DFT results

MgY2Al [P4/mmm], Ga substituting for Al, 1 in 8; r2SCAN+SOC; density of states within about 0.4 eV of the Fermi energy: 0.657 states/eV per atom
VRu2Zn [Fm-3m], (110) surface, 4.2 Å film; r2SCAN; density of states within about 0.2 eV of the Fermi energy: 1.080 states/eV per atom
Ti3Te5 [P-1], neutral Ti vacancy defect (site 4 of 4), 32-site supercell; HSE06; density of states within about 0.4 eV of the Fermi energy: 0.393 states/eV per atom
YSc5P6 [C2/m], (010) facet, 11.3 Å slab; PBEsol; E_vac − EF: 4.29 eV
Ga2AlN2As [Imm2], (100) facet, 6.8 Å slab; PBEsol; density of states within about 0.2 eV of the Fermi energy: 0.101 states/eV per atom
Sc5Te8 [C2/m], neutral Sc vacancy (site 1 of 3), 26-atom cell, Sc-rich; WC (remark: doubtful: it includes the strain energy of another functional's geometry); defect formation energy: 4.76 eV
Pt5AgZn6 [Cmmm]; PET-OMAD-S (machine-learned potential) (remark: without LO-TO splitting); highest-frequency Γ mode without LO–TO splitting: 211 1/cm
Ca3Cu4Si2 [C2/m]; SG4; density of states within about 0.2 eV of the Fermi energy: 0.420 states/eV per atom
Cu2TeBr6 [R-3]; HISS; calculated minimum direct band gap: 2.950 eV; hole effective mass (harmonic mean over directions): 1.680 m_e
Nb6WIr [Amm2], neutral H interstitial, 32-atom cell, from the pure elements; PET-MAD-S 1.6 (machine-learned potential); defect formation energy: -0.23 eV
Mg3Al2Si3O12 [Ia-3d], neutral O vacancy, 80-atom cell, from the pure elements; optB86b-vdW (remark: doubtful: it includes the strain energy of another functional's geometry); defect formation energy: 6.10 eV
InGa3AlSb5 [Cm], (010) facet, 6.6 Å slab; r2SCAN+D3(BJ) (remark: doubtful: it includes the strain energy of another functional's geometry); γ_surf: 0.69 J/m2
Ta5Se2 [I4/mmm], sheet, 2 layers; r2SCAN+D3(BJ); energy of cleavage: 0.77 J/m2
Au2CuSn3 [P6322]; PET-MAD-S 1.6 (machine-learned potential) (remark: without LO-TO splitting); highest-frequency Γ mode without LO–TO splitting: 202 1/cm
LaRhNiAl2 [P4/nmm]; MACE-MPA-0 (machine-learned potential); Hill-averaged shear modulus GH: 28.49 GPa; modulus of elasticity (Hill average): 76.69 GPa; C11: 130.2 GPa; C12: 49.57 GPa; C13: 68.63 GPa; C33: 111.9 GPa
La2Pd6Sn [P-3m1], (10-11) surface, 15.4 Å film; r2SCAN; E_vac − EF: 2.78 eV
Al3NP2 [P-4m2], neutral antisite N on the P sublattice (site 1 of 3), 48-atom supercell, elemental reference states; r2SCAN; defect formation energy: -0.98 eV
PdPt2NiGe2 [P3m1]; HISS; calculated bandgap: 0.00 eV
BaIrIn2 [Cmcm]; BEEF-vdW (remark: doubtful: it includes the strain energy of another functional's geometry); heat of formation: -0.37 eV atom⁻¹
Y2FeAl6 [Fm-3m]; HSE06; calculated bandgap: 0.00 eV
CaTiO3 [R-3], (10-11) facet, 13.1 Å slab; LDA (remark: doubtful: it includes the strain energy of another functional's geometry); γ_surf: 1.25 J/m2
Cu2CdSnTe4 [I-42m], P substituting for Te, 1 in 16; r2SCAN; unit-cell edge length a: 6.187 Å; lattice constant c: 12.35 Å; avg. dopant–NN distance (4 neighbors): 2.383 Å; relative variation of the volume per atom: -2.311 %
Ba2InSe4 [P21/m]; r2SCAN; heat of formation: -1.61 eV atom⁻¹
RbIO2F2 [Pca21]; HSE06; atomic volume: 19.8 A^3/atom
Y3PdAl5 [P-62m]; r2SCAN+SOC; atomic volume: 20.6 A^3/atom
HgIrCl6 [C2]; BEEF-vdW; net magnetization: 0.11 μB/atom
Ba5S4Te [I4/m]; PET-OMAD-S (machine-learned potential); Hill-averaged shear modulus GH: 22.66 GPa; modulus of elasticity (Hill average): 57.35 GPa; C11: 86.10 GPa; C12: 23.62 GPa; C13: 13.72 GPa; C33: 92.31 GPa
GeSiO4 [Cmmm], (010) facet, 12.3 Å slab; PBEsol; E_vac − E_CBM: 5.49 eV
D0c Pt3Al, Ge dopant on a Pt site (site 1 of 2), 1 of 24 replaced; PET-OMat-S (machine-learned potential); ΔE_sub: 0.09 eV
HfNb5C4 [C2/m], (100) facet, 19.9 Å slab; r2SCAN; density of states within about 0.2 eV of the Fermi energy: 0.479 states/eV per atom
CoRhNi4Si6 [I4/mmm]; WC (remark: doubtful: it includes the strain energy of another functional's geometry); heat of formation: -0.38 eV atom⁻¹
stishovite (SiO2) [P42/mnm], neutral O vacancy, 24-atom cell, O-rich; r2SCAN+D3(BJ) (remark: doubtful: it includes the strain energy of another functional's geometry); defect formation energy: 7.10 eV